Compound & System & Method & Remark & Result \\
\hline
α-cristobalite SiO$_{2}$(101) surface with a single-silanol density of 4.9 nm⁻² & reaction O-Fe(C5H5)* + NH3 → O-Fe(NH2)* + CpH (co-reactant's ligand exchange; following O-H* + FeCp2 → O-Fe(C5H5)* + CpH; the grafted Fe is bonded to one O and one OH of the surface), surface supercell of 1.63 nm² & r2SCAN+rVV10 & this method missed its lab check on barriers; a lower path may exist & surface reaction barrier from the adsorbed reactant, E$_{act}$ 1.52 eV; E$_{TS}$ relative to separated reactants 0.56 eV; reverse activation energy from the adsorbed products 0.99 eV; overall activation energy, largest rise from any state to a later one, with desorption included 1.69 eV \\
β-Si3N4(0001) with 6.0 NH2 and 6.0 NH per nm² & reaction CoCp(CO)2 → Co(C5H5)(CO)* + CO (neutral ligand's displacement), 1.50 nm² cell & RPBE//r2SCAN+rVV10 & not checked against measurements; a spin crossing wasn't calculated; its electronic state is in doubt & surface reaction barrier from the adsorbed reactant, E$_{act}$ 1.77 eV; E$_{TS}$ relative to separated reactants 2.01 eV; reverse activation energy from the adsorbed products 0.15 eV \\